{"compound": "BaCa2PbH2", "space_group": "P-3m1", "method": "DFT (r2SCAN)", "V/N [Å³ per atom]": 29.4}
{"compound": "InGaHfS5", "space_group": "P-3m1", "method": "r²SCAN+rVV10", "V/N [Å³ per atom]": 22.3}
{"compound": "SnS2", "space_group": "R-3m", "method": "r²SCAN+rVV10", "V/N [Å³ per atom]": 23.1}
{"compound": "Ba3TiS4F2", "space_group": "P-1", "method": "DFT (r2SCAN)", "V/N [Å³ per atom]": 27.1}